* BeCdSi2P4 (I-4), Si vacancy, site 2b at 0 0 0.5: HSE (remark: further charges may be stable) (2+/0) CTL above the VBM 0.38 eV, (2+/0) CTL below the CBM 1.68 eV
* AgCd2AlS4 (I-42m), Fe on Al's site: HSE (remark: further charges may be stable) (0/1-) CTL above the VBM 1.54 eV, (0/1-) CTL below the CBM 0.93 eV
* monoclinic hafnium oxide, Si_Hf–Sr_Hf center: HSE (remark: the host may rearrange around Si_Hf–Sr_Hf(+1); a lower state of Si_Hf–Sr_Hf(+1) may be missing; the host may rearrange around Si_Hf–Sr_Hf(0)) (1+/0) CTL above the VBM 0.51 eV, (1+/0) CTL below the CBM 5.18 eV
* zinc beryllium sulfide Zn3BeS4 (No. 121), point defect Zn_i: HSE (remark: further charges may be stable) (2+/0) CTL above the VBM 2.70 eV, (2+/0) CTL below the CBM 1.30 eV, (0/2-) CTL above the VBM 3.56 eV, (0/2-) CTL below the CBM 0.44 eV